First-principles data

anisotropic Eliashberg theory in PBEsol gives Heusler MgNi$_2$Sn a superconducting transition temperature from anisotropic Eliashberg theory of 0.1 K. anisotropic Eliashberg theory in PBEsol gives AcPd [Cmcm] a superconducting transition temperature from anisotropic Eliashberg theory of 0.0 K. anisotropic Eliashberg theory in PBEsol predicts that Y$_4$AsS$_3$ [I4/mmm] has a superconducting transition temperature from anisotropic Eliashberg theory of 0.9 K. anisotropic Eliashberg theory in PBEsol gives rock-salt LuS [Fm-3m] a superconducting transition temperature from anisotropic Eliashberg theory of 3.3 K.